First-principles data

crystal	case	functional	remark	out-of-plane IR intensity per cell [km/mol]
SiO2(101) (α-cristobalite, 4.9 single silanols/nm²)	band of the Si-O stretch of OH bonded to Si (one mode per cell) at the reacting site after the step La-O-H* + Hf(NMe2)4 → La-O-Hf(NMe2)3* + HNMe2 (earlier: LaCp3 binds at O-H and loses Cp as CpH, then H2O replaces the grafted group's Cp with OH, releasing CpH (twice)), 1.6 nm² cell	PBEsol	not checked against measurements; another conformer than in r2SCAN+rVV10; other bonds also changed, which the equation doesn't show; the product may have lower forms	13